Simulation summary

## LiInO (P4/mmm, no. 123)
PBEsol+SOC results
electronic DOS in a window of about ±0.2 eV centered on the Fermi energy: 0.151 states/eV per atom
avg. Fermi velocity vF: 7.709 10⁵ m/s

## RuCoNiGe6 (C2/m)
LAK results
remark: doubtful: it includes the strain energy of another functional's geometry
heat of formation: 0.05 eV atom⁻¹

## ZrHfCN (P4/mmm, no. 123)
GGA-PBE results
heat of formation: -1.47 eV atom⁻¹

## LaMg₂ (Immm, no. 71)
GGA-PBE results
electronic DOS in a window of about ±0.4 eV centered on the Fermi energy: 0.881 states/eV per atom
energy per atom referenced to the Cmcm structure: -32.66 meV atom⁻¹

## Sb (Pm3̄m, no. 221)
GGA-PBE results
avg. Fermi velocity vF: 15.54 10⁵ m/s

## GaIn₂BAs₄ (I4̄, no. 82), +2% biaxial strain in (100), no Poisson relaxation
PET-OMat-S (machine-learned potential) results
strain energy: 7.872 meV atom⁻¹
mean biaxial stress (tension positive): 2.585 GPa

## Cu2ZnSnSe4 (I-42m), +1.5% biaxial strain in the (100) plane
PET-OMat-S+D3(BJ) (machine-learned potential) results
strain energy: 1.883 meV atom⁻¹
mean biaxial stress (tension positive): 0.881 GPa

## InTlH₂O₂ (Amm2, no. 38)
rev-vdW-DF2 results
calculated Eg^dir: 0.239 eV